Simulation summary

Crystal	Symmetry	System	Theory	Result
Hf₂Zr₂CN₃	P3̄m1, trigonal	(112̄0)-oriented surface, 7.9 Å thin film	GGA-PBEsol	mean distance to the nearest neighbour 2.164 Å; distance between the film's outermost nuclei 6.222 Å; shortest distance between two atoms 2.071 Å
MnAu4	I4/m	(110) surface, 13.7 Å film	GGA-PBEsol	work function 4.98 eV
Sc3InN4	P-43m	-	LDA	volume 14.2 Å³/atom
rutile HfO₂	-	-	GGA-PBEsol	mean electron effective mass 0.73 m_e
FePt₂Ni	P4/mmm, tetragonal	(110)-oriented surface, 3.8 Å thin film	GGA-PBE	work function 5.15 eV
PtNi₃	C2/m, monoclinic	(100)-oriented surface, 12.7 Å thin film	GGA-PBE	density of states within about 0.2 eV of the Fermi level 1.660 states/eV per atom; spin polarisation near the Fermi level -77.23 %; largest spin moment on one atom 0.784 μB
ordered LiCl₀.₅Br₀.₅	P4/mmm, tetragonal	neutral Liᵢ, simulation box of 32 atoms	GGA-PBE	largest shift of a host atom 0.803 Å
Cd₂Al₅	I4/mmm, tetragonal	Ag_Cd, 1 in every 10 substituted	GGA-PBEsol	substitution energy -0.33 eV
SnPtS₂Se₂	Pm, monoclinic	-	GLLB-SC	calculated smallest direct gap 0.813 eV
η-AuSn₄	Ccce, orthorhombic	(001)-oriented surface, 10.0 Å thin film	GGA-PBE	surface energy 0.41 J/m2
zinc-blende InAs	F4̄3m, cubic	neutral Vac_As, in the indium-rich limit, using a cell of 32 atoms	SevenNet-0+D3(BJ) (machine-learned potential)	formation energy 0.96 eV
InAlSb2	R3m	Sn substituting for Sb (next to 3 Al and 1 In), 1 in 14	GGA-PBEsol	lattice constant a 4.467 Å; lattice constant c 22.10 Å; mean distance from the doped site to its 4 nearest neighbours 2.690 Å; change in volume per atom -0.131 %